First-principles data

* Al₂GeSiO₇ (space group Cm): HSE06@PBE theoretical smallest direct gap 5.590 eV
* In4AlSb5 (space group R3m), (11-20) surface, 9.1 Å film: vdW-DF2 theoretical smallest direct gap 0.880 eV
* ordered InSe₀.₅S₀.₅ (space group P3m1), 2D form, thickness of 2 layers: HSE06@PBE theoretical smallest direct gap 1.851 eV
* ordered Ga₀.₂₅Al₀.₇₅P₀.₂₅Sb₀.₇₅ (space group Cm): HSE06 theoretical smallest direct gap 1.147 eV